{"formula": "monoclinic HfO2", "sg": "P21/c, No. 14", "case": "H_{i}-S_{O} complex, 3-coordinate O site, mean O–Hf bond length 2.08 Å, spin-only moments 1 μB (charge +2) and 0 μB (charge +1)", "xc": "DD-r²SCAN", "remark": "it has rearranged away from the named sites; one charge is never the lowest (negative U); such values missed their lab check", "energy released on relaxing charge state +2 from the equilibrium geometry of charge state +1 to its own [eV]": 1.15, "Huang–Rhys factor S for relaxation in charge state +2 from the geometry of charge state +1": 32, "effective mode energy in charge state +2, one-dimensional +2/+1 configuration coordinate [meV]": 30, "energy released on relaxing charge state +1 from the equilibrium geometry of charge state +2 to its own [eV]": 1.51, "Huang–Rhys factor S for relaxation in charge state +1 from the geometry of charge state +2": 39, "effective mode energy in charge state +1, one-dimensional +2/+1 configuration coordinate [meV]": 34}
{"formula": "hydroxylated (-111) surface of monoclinic ZrO2 with 4.5 bridging OH groups per nm²", "case": "surface Zr atom (bonded to 6 O, and to N of the adsorbate; 1.4 Å below the adsorbate-free surface's top heavy atom) beside intact adsorbed Hf(NMe2)4, surface coverage 0.75 nm⁻²", "xc": "r²SCAN+rVV10", "remark": "a bond of the surface opens", "shortest Zr–O bond length [angstrom]": 2.07, "maximum bond distance r_max(Zr–O) [angstrom]": 2.30, "d(Zr–N_ads) [angstrom]": 2.42}
{"formula": "rutile SnO2", "case": "point defect N_{O}, total spin moment of 1 μB in the 0 charge state and 0 μB in the -1 charge state", "xc": "HSE06", "remark": "such energies were too low in their lab check", "vertical photoionization energy for electron emission from charge state -1 [eV]": 1.41, "vertical emission energy for radiative capture of a hole by the defect in charge state -1 [eV]": 1.45}
{"formula": "amorphous In-Ga-Zn oxide (In:Ga:Zn = 1:2:1)", "case": "Ga atom (bonded to 5 O; 3.98 Å from the defect) at an O vacancy with two H 2.2 and 4.7 Å away (charge +2; as one H on metal and a hydroxyl; the missing O was bonded to 2 In, 1 Ga and 1 Zn; the metals nearest to the vacant site are Zn at 2.0 Å, Ga at 2.1 Å, In at 2.5 Å, In at 2.9 Å and Ga at 3.2 Å)", "xc": "LAK on r²SCAN geometries", "remark": "such values missed their lab check; a learned potential made the glass", "⁷¹Ga quadrupole coupling C_Q (eQV_zz/h) [MHz]": 14.9}
{"formula": "Si–O bond scission by water in the low-k SiOCH cluster model Si(CH3)(OH)2–OSiH3 under aqueous conditions", "case": "no additional explicit waters, 1 M etchant, associative pathway", "xc": "ωB97M-V/C-PCM//B3LYP-D4", "remark": "this method missed its lab check", "ΔG of the reactant complex vs. separated reactants (25 °C) [kJ mol⁻¹]": 8.8, "ΔG_TS1 relative to the sum of the isolated reactants (Si–O bond making, T = 25 °C) [kJ mol⁻¹]": 124.2, "G_rel of the intermediate (adduct, 25 °C, separated reactants as reference) [kJ mol⁻¹]": 120.1, "G_rel of transition state 2 (H transfer and Si–O bond rupture, 25 °C, zero at the isolated reactants) [kJ mol⁻¹]": 152.3, "Gibbs free energy change from the separated reactants to the product complex at 25 °C [kJ mol⁻¹]": 29.0}
{"formula": "Si(111), with one F on each top Si atom", "case": "etch step Cl2(g) → Cl (on a further Si) + Cl (on a further Si), with the surface's Si-Si and Si-Si parted, and Si-F formed (the first reaction of Cl2 near the Si-Si back bond of (*Si)SiF3; once the site has reacted with 2 F2), 1.15 nm² cell", "xc": "HSE06-D3(BJ)//r²SCAN+rVV10", "remark": "not checked against measurements; an adsorbed atom starts beneath the surface", "binding energy of the reactant to the surface (negative if bound) [eV]": -0.19}
{"formula": "Mo((CH3)3CN)2(N(CH3)2)2* dissociating to Mo((CH3)3CN)(N(CH3)2)2* + (CH3)3CN* on Mo(110) with θ(Zn) = 14.3 nm⁻²", "case": "surface cell area 1.75 nm²", "xc": "harmonic transition-state theory on RPBE//rev-vdW-DF2", "remark": "may be too fast, as any rise to the separated fragments isn't counted; the reactant is unbound in this method, so this means little", "log10 of the forward rate constant in s⁻¹ at 200 °C": -15.7, "log10 of the forward rate constant in s⁻¹ at 300 °C": -11.0, "log10 of the forward rate constant in s⁻¹ at 400 °C": -7.6}
{"formula": "the reaction cyclo[C(CH3)CCCHCH(O)]* → cyclo[C(CH2)CCCHCH(O)]* + H* on Ir(100)", "xc": "harmonic transition-state theory on rev-vdW-DF2", "remark": "this method missed its lab check on barriers", "log10 of the forward rate constant in s⁻¹ at 200 °C": 6.5, "log10 of the forward rate constant in s⁻¹ at 300 °C": 7.6, "log10 of the forward rate constant in s⁻¹ at 400 °C": 8.4, "log10 of the reverse rate coefficient in s⁻¹ per surface site at 300 °C, for unit coverages of the reacting species": 6.1}
{"formula": "IrO2", "sg": "P42/mnm", "case": "Li migration by the vacancy mechanism, on Ir's site, paired with a vacancy of Ir", "xc": "RPBE on r²SCAN geometries", "remark": "not checked against measurements; a structure wasn't relaxed in its final electronic state", "solute–vacancy binding energy (positive = attractive) [eV]": 0.03}
{"formula": "gaseous AlClI", "case": "name: chloroiodoaluminium", "xc": "G0W0@ωB97X-D3(BJ)//ωB97X-D3(BJ)", "remark": "not checked against measurements", "E_B of occupied level 1 (numbered from the HOMO, degenerate levels grouped) [eV]": 8.6, "E_B of occupied level 2 (numbered from the HOMO, degenerate levels grouped) [eV]": 10.3, "E_B of occupied level 3 (numbered from the HOMO, degenerate levels grouped) [eV]": 10.4, "E_B of occupied level 4 (numbered from the HOMO, degenerate levels grouped) [eV]": 11.8, "E_B of occupied level 5 (numbered from the HOMO, degenerate levels grouped) [eV]": 12.3, "E_B of occupied level 6 (numbered from the HOMO, degenerate levels grouped) [eV]": 12.4}
{"formula": "elementary step SiH3Cl* → SiH3* + Cl* on CoSi2(111) (Si termination) with acac pre-adsorbed at 3.4 per nm²", "case": "1.49 nm² cell, acac: acetylacetonate", "xc": "harmonic transition-state theory on r²SCAN+rVV10//rev-vdW-DF2", "remark": "the same calculation in rev-vdW-DF2 missed its lab check on clean surfaces' barriers; the layer has a lower arrangement that the search missed; the surface itself rearranges; the layer rearranges into a higher form than its reference, and a lower one may exist; only an estimate, as no saddle converged", "log10 of the forward rate constant in s⁻¹ at 200 °C": 3.0, "log10 of the forward rate constant in s⁻¹ at 300 °C": 4.3, "log10 of the forward rate constant in s⁻¹ at 400 °C": 5.3, "log10 of the reactive sticking coefficient at 300 °C, neglecting site blocking by the layer": -8.7}
{"formula": "AlAs (F-43m) with Si on 3.12% of the Al sites (6.8×10²⁰ cm⁻³)", "case": "periodic array of neutral dopants, at the undoped r2SCAN lattice, no spin-orbit coupling", "xc": "LAK on r²SCAN geometries", "remark": "the same calculation in HSE06 missed its lab check", "Fermi level position above the VBM [eV]": 2.393, "electron optical effective mass [m₀]": 0.488, "bare plasma energy [eV]": 1.39}
{"formula": "Hf0.5Zr0.5O2 in the polar orthorhombic Pca2_1 phase", "case": "(101) film, equibiaxial strain -3%, one SQS realization (Hf16Zr16O64), lowest unconstrained path found for polarization switching in 32 f.u.", "xc": "r²SCAN", "remark": "not checked against measurements; the path passes a structure below both polar states; its saddle is one of uniform reversal", "transition-state energy for polarization switching, relative to the initial polar state [meV per formula unit]": 14.9}
{"formula": "B_i at the tetragonal MoSi2(110)/Ta-terminated WC-type TaN(0001) coincidence-lattice interface", "case": "0.71 nm² of interface per solute atom, surface cell ratio 4:9, relative rotation 0.1°, residual TaN strain 2.8% / 2.5%", "xc": "r²SCAN", "remark": "not checked against measurements; an idealized interface, with no sites tried inside the TaN; the host has moments that may be an artifact; the conductor would break within itself first", "E_seg^FS, interstitial solute from bulk MoSi2 to the MoSi2 fracture surface (negative = bound) [eV]": -1.54}
{"formula": "Pca2_1 HfO2:Sr with 3.12% Sr on the cation sublattice and 1.56% compensating plus 1.56% uncompensated V_O on the O sublattice", "case": "zero stress, one Hf31SrO62 SQS supercell, coherent switching path through the t-phase", "xc": "r²SCAN+rVV10", "remark": "the tetragonal structure is distorted", "anion switching displacement relative to the cations (mean) [angstrom]": 0.543, "anion effective charge Z_eff averaged over its displacement [e]": -1.94}
{"formula": "β-Ga2O3(010), hydroxylated, terminal OH 5.8 nm⁻², bridging OH 5.8 nm⁻²", "case": "reaction OH* + tBuOH → OtBu* + H2O (surface group's replacement), 1.37 nm² surface cell", "xc": "ωB97M-V//r²SCAN+rVV10", "remark": "not checked against measurements; the barrier may be largely the molecule's release from another site", "transition-state energy relative to the adsorbed state [eV]": 0.94, "E_TS − E(separated reactants) [eV]": -0.13, "ΔE‡_rev (adsorbed products) [eV]": 0.86, "E_a,overall incl. desorption (largest energy increase from any state to a later one) [eV]": 0.94}